First-principles data

DFT-LDA run on tetragonal (P42/nmc) HfO2, clamped to the polar phase's (101) plane at -1% biaxial strain, in its own lowest orientation (remark: the same calculation in r2SCAN+rVV10 missed its lab check) finished: energy relative to the polar o-phase (Pca2_1) film = 71.4 meV per formula unit
r2SCAN meta-GGA run on polar orthorhombic (Pca21) HfO2 with Ba on 3.12% of the cation sites and compensating vacancies on 1.56% of the O sites, clamped to the polar phase's (001) plane at +1% biaxial strain, in its own lowest orientation, one quasi-random Hf31BaO63 cell (remark: not checked against measurements) finished: energy relative to the polar o-phase (Pca2_1) film = -5.6 meV per formula unit
DFT-LDA run on polar orthorhombic (Pca21) ZrO2, clamped to the polar phase's (111) plane at +1% biaxial strain, in its own lowest orientation (remark: not checked against measurements) finished: energy relative to the polar o-phase (Pca2_1) film = 0.0 meV per formula unit
DFT-LDA run on tetragonal (P42/nmc) Hf0.5Zr0.5O2 with Gd on 6.25% of the cation sites and compensating vacancies on 1.56% of the O sites, clamped to the polar phase's (111) plane at -2% biaxial strain, in its own lowest orientation, one quasi-random Hf15Zr15Gd2O63 cell (remark: the same calculation in r2SCAN+rVV10 missed its lab check; the tetragonal cell is distorted, and is tetragonal only on average) finished: energy relative to the polar o-phase (Pca2_1) film = -15.1 meV per formula unit
r²SCAN+rVV10 run on antipolar orthorhombic Pbca ZrO2 with a scandium cation fraction of 6.25% and a compensating oxygen-vacancy concentration of 1.56% of O sites, clamped to the polar phase's (111) plane at -1% biaxial strain, in its own lowest orientation, one quasi-random Zr30Sc2O63 cell (remark: not checked against measurements) finished: energy relative to the polar o-phase (Pca2_1) film = -12.8 meV per formula unit
DFT-LDA run on magnesium-doped HfO2 in the polar Pca2_1 phase, Mg on 3.12% of cation sites with compensating V_O on 1.56% of O sites, clamped to the polar phase's (111) plane at 0% biaxial strain, in its own lowest orientation, one quasi-random Hf31MgO63 cell (remark: not checked against measurements) finished: energy relative to the polar o-phase (Pca2_1) film = 0.0 meV per formula unit
r2SCAN meta-GGA run on HfO2 in the orthorhombic Pbcn structure with 6.25% Al on the cation sublattice and 1.56% charge-compensating vacancies on the O sublattice, clamped to the polar phase's (001) plane at 0% biaxial strain, in its own lowest orientation, one quasi-random Hf30Al2O63 cell (remark: not checked against measurements) finished: energy relative to the polar o-phase (Pca2_1) film = 36.5 meV per formula unit
DFT (PBEsol) run on antipolar Pbca phase of Hf0.5Zr0.5O2, clamped to the polar phase's (001) plane at +2% biaxial strain, in its own lowest orientation, one quasi-random Hf16Zr16O64 cell (remark: not checked against measurements) finished: energy relative to the polar o-phase (Pca2_1) film = -20.3 meV per formula unit
DFT-LDA run on polar orthorhombic (Pca21) Hf0.5Zr0.5O2 with Ce on 6.25% of the cation sites, clamped to the polar phase's (001) plane at +1% biaxial strain, in its own lowest orientation, one quasi-random Hf15Zr15Ce2O64 cell (remark: not checked against measurements) finished: energy relative to the polar o-phase (Pca2_1) film = -3.9 meV per formula unit
DFT (PBEsol) run on Ce-alloyed polar Pca2₁ ZrO2 with Ce on 6.25% of cation sites, clamped to the polar phase's (111) plane at -2% biaxial strain, in its own lowest orientation, one quasi-random Zr30Ce2O64 cell (remark: not checked against measurements) finished: energy relative to the polar o-phase (Pca2_1) film = -0.3 meV per formula unit
HSE06 on r²SCAN+rVV10 geometries run on monoclinic (P21/c) ZrO2 with Ba on 3.12% of the cation sites and compensating vacancies on 1.56% of the O sites, clamped to the polar phase's (001) plane at 0% biaxial strain, in its own lowest orientation, one quasi-random Zr31BaO63 cell (remark: not checked against measurements) finished: energy relative to the polar o-phase (Pca2_1) film = -38.3 meV per formula unit
DFT (PBEsol) run on Y-doped tetragonal (P42/nmc) Hf0.5Zr0.5O2 with Y on 6.25% of cation sites and compensating vacancies on 1.56% of O sites, clamped to the polar phase's (111) plane at +2% biaxial strain, in its own lowest orientation, one quasi-random Hf15Zr15Y2O63 cell (remark: the same calculation in r2SCAN+rVV10 missed its lab check; the tetragonal cell is distorted, and is tetragonal only on average) finished: energy relative to the polar o-phase (Pca2_1) film = 4.7 meV per formula unit
DFT-LDA run on calcium-doped Hf0.5Zr0.5O2 in the polar Pca2_1 phase, Ca on 3.12% of cation sites with compensating V_O on 1.56% of O sites, clamped to the polar phase's (001) plane at -2% biaxial strain, in its own lowest orientation, one quasi-random Zr16Hf15CaO63 cell (remark: not checked against measurements) finished: energy relative to the polar o-phase (Pca2_1) film = -25.4 meV per formula unit
DFT (PBEsol) run on strontium-doped ZrO2, monoclinic P21/c polymorph, 3.12% cation-site substitution, 1.56% of O sites vacant as compensation, clamped to the polar phase's (111) plane at +1% biaxial strain, in its own lowest orientation, one quasi-random Zr31SrO63 cell (remark: not checked against measurements) finished: energy relative to the polar o-phase (Pca2_1) film = 20.1 meV per formula unit
r²SCAN+rVV10 run on Ce-alloyed polar Pca2₁ HfO2 with Ce on 6.25% of cation sites, clamped to the polar phase's (001) plane at +2% biaxial strain, in its own lowest orientation, one quasi-random Hf30Ce2O64 cell (remark: not checked against measurements) finished: energy relative to the polar o-phase (Pca2_1) film = -13.0 meV per formula unit
DFT-LDA run on magnesium-doped Hf0.5Zr0.5O2, monoclinic P21/c polymorph, 3.12% cation-site substitution, 1.56% of O sites vacant as compensation, clamped to the polar phase's (001) plane at -3% biaxial strain, in its own lowest orientation, one quasi-random Zr16Hf15MgO63 cell (remark: not checked against measurements) finished: energy relative to the polar o-phase (Pca2_1) film = -28.1 meV per formula unit
HSE06 on r²SCAN+rVV10 geometries run on Ti-doped antipolar orthorhombic Pbca ZrO2 with 6.25% of the cation sites occupied by Ti, clamped to the polar phase's (111) plane at +1% biaxial strain, in its own lowest orientation, one quasi-random Zr30Ti2O64 cell (remark: not checked against measurements) finished: energy relative to the polar o-phase (Pca2_1) film = 12.2 meV per formula unit
DFT (PBEsol) run on antipolar orthorhombic Pbca ZrO2 with an yttrium cation fraction of 6.25% and a compensating oxygen-vacancy concentration of 1.56% of O sites, clamped to the polar phase's (111) plane at 0% biaxial strain, in its own lowest orientation, one quasi-random Zr30Y2O63 cell (remark: not checked against measurements) finished: energy relative to the polar o-phase (Pca2_1) film = -6.5 meV per formula unit
r²SCAN+rVV10 run on antipolar orthorhombic Pbca ZrO2 with a magnesium cation fraction of 3.12% and a compensating oxygen-vacancy concentration of 1.56% of O sites, clamped to the polar phase's (001) plane at +2% biaxial strain, in its own lowest orientation, one quasi-random Zr31MgO63 cell (remark: not checked against measurements) finished: energy relative to the polar o-phase (Pca2_1) film = -19.4 meV per formula unit
r²SCAN+rVV10 run on monoclinic (P21/c) ZrO2 with Ca on 3.12% of the cation sites and compensating vacancies on 1.56% of the O sites, clamped to the polar phase's (001) plane at -2% biaxial strain, in its own lowest orientation, one quasi-random Zr31CaO63 cell (remark: not checked against measurements) finished: energy relative to the polar o-phase (Pca2_1) film = -17.9 meV per formula unit
DFT (PBEsol) run on antipolar orthorhombic Pbca HfO2 with a calcium cation fraction of 3.12% and a compensating oxygen-vacancy concentration of 1.56% of O sites, clamped to the polar phase's (111) plane at +1% biaxial strain, in its own lowest orientation, one quasi-random Hf31CaO63 cell (remark: not checked against measurements) finished: energy relative to the polar o-phase (Pca2_1) film = -9.7 meV per formula unit
DFT (PBEsol) run on antipolar orthorhombic Pbca Hf0.5Zr0.5O2 with a lanthanum cation fraction of 6.25% and a compensating oxygen-vacancy concentration of 1.56% of O sites, clamped to the polar phase's (111) plane at +2% biaxial strain, in its own lowest orientation, one quasi-random Hf15Zr15La2O63 cell (remark: not checked against measurements) finished: energy relative to the polar o-phase (Pca2_1) film = -7.5 meV per formula unit
DFT (PBEsol) run on HfO2 in the orthorhombic Pbcn structure with 6.25% Ti substitution on the cation sublattice, clamped to the polar phase's (111) plane at +1% biaxial strain, in its own lowest orientation, one quasi-random Hf30Ti2O64 cell (remark: not checked against measurements) finished: energy relative to the polar o-phase (Pca2_1) film = 49.6 meV per formula unit
DFT-LDA run on monoclinic HfO2, space group P21/c, with Si substituted on 6.25% of the cation sublattice, clamped to the polar phase's (001) plane at -1% biaxial strain, in its own lowest orientation, one quasi-random Hf30Si2O64 cell (remark: not checked against measurements; the monoclinic phase is strongly distorted) finished: energy relative to the polar o-phase (Pca2_1) film = -20.1 meV per formula unit